Computed values

According to PBEsol, zirconium diselenide (I4$_1$/amd) has a density of states within about 0.2 eV of the Fermi energy of 0.118 states/eV per atom and an energy difference ΔE with respect to the P21/c phase of 77.43 meV per atom.

According to LDA, ordered Al$_{0.5}$Ga$_{0.5}$ (P4/mmm) has a density of states within about 0.2 eV of the Fermi energy of 0.364 states/eV per atom and an avg. Fermi velocity v$_F$ of 14.99 10⁵ m/s.

At the PBEsol level, MgCu2-type Al$_2$Lu ((001) biaxial strain, ε = +1.5%) shows a density of states within about 0.2 eV of the Fermi energy of 0.593 states/eV per atom.

At the PBEsol level, tungsten mononitride (P6$_3$mc) ((0001) biaxial strain, ε = +1.5%) shows a density of states within about 0.2 eV of the Fermi energy of 0.688 states/eV per atom, an avg. Fermi velocity v$_F$ of 3.848 10⁵ m/s, an E(ε) − E(0) of 6.422 meV per atom and an average of the two in-plane principal stresses (tension taken as positive) of 6.406 GPa.

At the PBE level, AgInSe (P4/mmm) (remark: doubtful) shows a density of states within about 0.2 eV of the Fermi energy of 0.483 states/eV per atom and an avg. Fermi velocity v$_F$ of 5.475 10⁵ m/s.

At the PBEsol level, AsBrCd$_2$ (P$\bar{6}$m2) (lattice parameters set to Cd$_2$AsI values) shows a density of states within about 0.2 eV of the Fermi energy of 0.297 states/eV per atom and an avg. Fermi velocity v$_F$ of 4.351 10⁵ m/s.

According to PBE, bcc indium has a density of states within about 0.2 eV of the Fermi energy of 0.474 states/eV per atom, an avg. Fermi velocity v$_F$ of 14.32 10⁵ m/s, an elastic constant C$_{11}$ of 34.25 GPa, an elastic constant C$_{12}$ of 34.55 GPa and an elastic constant C$_{44}$ of 9.29 GPa.

At the LDA level, Cd$_3$Pd (Pm$\bar{3}$m) (lattice parameters set to PdAu$_3$ values) (remark: doubtful) shows a density of states within about 0.2 eV of the Fermi energy of 0.276 states/eV per atom.